Q: What does r2SCAN ΔSCF on r2SCAN+rVV10 geometries give for a surface Mo atom (bonded to 10 Mo, and to C and Co of the adsorbate; level with the adsorbate-free surface's top heavy atom) beside the adsorbed product of the step CoCp(CO)2 → Co(C5H5)(CO)* + CO* on clean Mo(110) (areal coverage of 0.89 per square nanometer) (remark: its lab check passed, but had no case like this; the product may have lower forms)?
A: The binding energy of the Mo 3d5/2 photoemission line (zero at the Fermi level, calibrated using one measured line) is 227.85 eV, the XPS chemical shift of Mo 3d5/2 from the substrate component is -0.05 eV, the initial-state Mo 3d5/2 chemical shift referenced to the substrate signal is -0.01 eV and the Mo 3d5/2 core-level shift from the substrate line (final-state part only) is -0.04 eV.